m-ZrO₂, Se replacing O, on the O site with 3 Zr neighbours at a mean 2.09 Å, net spin 1 μB at charge +1 and 0 μB at charge 0 / hybrid DFT (HSE06) (remark: it has rearranged away from the named sites; one charge is never the lowest (negative U); such barriers missed their lab check, and real ones can be far lower) / classical barrier to electron trapping by the defect in charge state +1, from configuration-coordinate curves 0.76 eV / Marcus electron-capture barrier, q = +1 1.04 eV
Si vacancy near the interface of ZrO₂/SiO₂ on Si (001), 1.7 Å into the Si from interface 1, the upper (001) face of Si against SiO2, at a site bonded to 4 Si / hybrid DFT (HSE06) (remark: one site in one model; a nearby site is lower; a lower state of another sort isn't counted; the defect moves or rebonds away from this site; includes a wider rearrangement of the stack; this method missed its lab check) / Hubbard U of the defect level, U_eff, with q = +1 as the middle charge state 0.40 eV / Hubbard U of the defect level, U_eff, with q = 0 as the middle charge state 0.27 eV
the reaction Ti(CH3)Cl3* → Ti(CH2)Cl3* + H* on Al-terminated γ-TiAl(110) precovered with 19.0 Ti per nm², 1.37 nm² cell / rev-vdW-DF2 (remark: the surface itself rearranges; the layer rearranges into a lower form than its reference) / stretched C-H bond length in the TS geometry (bond breaking) 1.53 Å / ν‡ (magnitude of the imaginary frequency, fixed slab) 1052 cm⁻¹ / ZPE correction to the forward barrier -0.15 eV
vapor-phase ligand metathesis of Pt(CH₃)₂(CO)₂ with GeH₄ giving PtH(CH₃)(CO)₂ and GeH₃CH₃ / ωB97X-D3(BJ) / reaction entropy ΔS_r (298 K, 1 bar) 18.6 J/(mol K) / zero-point energy correction to the reaction enthalpy 2.4 kJ mol⁻¹
(001) facet of SnF₄, reaction Sn* + 4 F* + Htfac(g) → Sn vacancy + SnF3(tfac)(g) + HF(g) (tfac = trifluoroacetylacetonate) at a top Sn atom (originally bonded to 6 F), 1.65 nm² cell / HSE06-D3(BJ)//r2SCAN+rVV10 (remark: r2SCAN+rVV10 missed its lab check on which materials etch) / overall energy of reaction per atom etched 3.76 eV
hydrolysis of the Si–N bond in the silicon nitride cluster model Si(OH)₃-NHSiH₃ by water in aqueous solution, 1 further explicit water, in pure water, associative path / ωB97M-V/C-PCM//B3LYP-D4 (remark: this method missed its lab check; in ωB97M-V/SMD it lies below a neighboring minimum, so is no barrier from that side) / free energy of the second transition state (Si–N bond breaking) relative to the isolated reactants at 25 °C 24.0 kJ mol⁻¹
a-Ga-Zn-O (cation ratio Ga:Zn = 1:1), O atom (neighbours Ga at 1.83 Å (which has 4 O), Zn at 1.94 Å (4 O), Zn at 1.99 Å (4 O)), defect-free, quenched sample 7, 1 eV broadening, energy scale calibrated to ZnO's measured peak / LAK with a full core hole on r2SCAN geometries (remark: not checked against measurements; a learned potential made the glass) / σ_peak (O K-edge absorption, 1st of 2 peaks) 1.15 Mb / σ_peak (O K-edge, 2nd of 2 peaks) 0.47 Mb
amorphous In-Zn oxide (In:Zn = 2:1), O atom (bonded to 2 In and 1 Zn; to 3 In and 1 Zn without the defect; 1.68 Å from the defect) at interstitial H (charge -1; as a hydroxyl; nearest metals In at 2.4 Å, In at 2.7 Å, In at 2.7 Å, In at 2.8 Å and Zn at 2.8 Å) / LAK on r2SCAN geometries (remark: such values missed their lab check; a learned potential made the glass; the structure isn't a minimum in HSE06; it may ionize in a larger cell; metals trap two of the electrons, and in HSE06 such forms are almost never as stable as charge +1) / oxygen-17 quadrupolar coupling C_Q -2.45 MHz
amorphous In-Ga-Zn oxide (In:Ga:Zn = 3:2:1), O atom (neighbours Ga at 1.90 Å (which has 4 O), Ga at 1.95 Å (5 O), In at 2.07 Å (6 O)), defect-free, quenched sample 3, 1 eV broadening, energy scale calibrated to ZnO's measured peak / r2SCAN with half a core hole (remark: not checked against measurements; a learned potential made the glass) / σ_peak (O K-edge absorption, 1st of 4 peaks) 0.87 Mb / σ_peak (O K-edge, 2nd of 4 peaks) 0.98 Mb / peak absorption cross section σ_peak at the oxygen K edge (3rd peak out of 4) 0.97 Mb / O K-edge XAS intensity at the top of peak 4 of 4 (as a cross section) 0.64 Mb
rs-ZnO with 4.17% Hf and 4.17% charge-compensating vacancies on the cation sites, stress-free, one quasi-random Zn44Hf2O48 cell / DFT-LDA (remark: not checked against measurements) / a-axis length 4.221 Å
amorphous In-Ga oxide (In:Ga = 2:1), O atom (bonded to 1 In and 2 Ga; to 2 In and 2 Ga without the defect; 1.74 Å from the defect) at interstitial H (charge -1; as a hydroxyl; nearest metals In at 2.4 Å, Ga at 2.4 Å, In at 2.6 Å, In at 2.6 Å and In at 3.1 Å) / HSE06 on r2SCAN geometries (remark: such values missed their lab check; a learned potential made the glass; metals trap two of the electrons, and in HSE06 such forms are almost never as stable as charge +1; includes a lasting rearrangement of the glass) / oxygen-17 quadrupolar coupling C_Q 3.36 MHz
c-In₂O₃, Mg replacing In, on the In site with 6 O neighbours at a mean 2.19 Å, net spin 1 μB at charge 0 and 0 μB at charge -1, in a metastable form at charge -1 / hybrid DFT (HSE06) (remark: the same atoms are lower as another defect; the host also self-traps holes; from an extrapolated curve; such barriers missed their lab check, and real ones can be far lower) / height of the crossing point above the initial-state minimum in the configuration coordinate diagram, hole capture at q = -1 0.00 eV / Marcus barrier height for hole trapping at the defect with charge -1 0.02 eV
hafnium on the molybdenum site near the a-HfO₂/1L-MoS₂ interface, 3.0 Å into the monolayer MoS2 from interface 2, at a site bonded to 6 S / r2SCAN+rVV10 (remark: one site in one model) / trap energy above the valence band of 1L MoS₂, -1/-2 transition 0.93 eV
hexagonal VSi₂ [P6₂22], C40 structure, in tension along [10-10], other stresses relaxed / DFT (r2SCAN) / strain perpendicular to both the pulling direction and [1̄21̄0] at 15% axial extension -2.2 % / strain perpendicular to both the pulling direction and [1̄21̄0] at 17.5% axial extension -2.8 % / strain perpendicular to both the pulling direction and [1̄21̄0] at 20% axial extension -3.5 %
hydroxylated α-Al₂O₃(0001) (15.3 bridging OH/nm²), Ta atom (in Br5Ta; bonded to 5 Br, and to O of the surface) of reacted TaBr5 (turned into Br5HOTa (with OH from the slab, with no bond to the surface)), coverage 0.73 per nm² / r2SCAN ΔSCF on r2SCAN+rVV10 geometries (remark: its lab check passed, but had no case like this; its calibration, in a metal, may not carry over; other products may be lower; less sure, as electrons probably drifted into a level that the hole pulls down; less sure for a transition metal in a compound) / Ta 4f7/2 binding energy (referenced to the vacuum level of the adsorbate-free surface, calibrated to one measured line) 30.62 eV
cubic ZnSe, interstitial H atom, charge +1 / DFT (PBEsol) (remark: its small supercell probably lowers the symmetry; rough, as an atom is too loosely held to be harmonic) / k_stretch(H–Se) for the nearest Se 16.6 eV/Å² / k_stretch(H–Zn) for the nearest Zn -0.1 eV/Å² / H–Zn stretching force constant for the 2nd to 4th nearest Zn atoms 0.2 eV/Å² / H–Se stretching force constant for the 2nd to 4th nearest Se atoms 0.2 eV/Å²